DFT results

Compound, Space group, Case, Theory, Remark, Result
FeNi3Pd, "Cmcm, orthorhombic", -, PBEsol, -, calculated band gap 0.0 eV
Al5Sb3Te3, "Pmm2, orthorhombic", biaxially strained by +1% in the (001) plane, HSE06, -, "calculated smallest direct gap 1.561 eV; energy relative to the unstrained cell 1.332 meV/atom; mean in-plane stress, positive in tension 0.711 GPa"
S4TaV, "P-1, triclinic", -, HSE06, "doubtful: the average over energy may be far from the value at the Fermi level itself, and can even change the other way", density of states within about 0.4 eV of the Fermi level 0.364 states/eV per atom
COSe, "R3m, rhombohedral", -, HSE06+D3, -, calculated smallest direct gap 5.475 eV; shear modulus (Hill average) 2.54 GPa; Young's modulus (Hill average) 6.40 GPa; elastic constant C11 6.71 GPa; elastic constant C12 2.59 GPa; elastic constant C13 0.71 GPa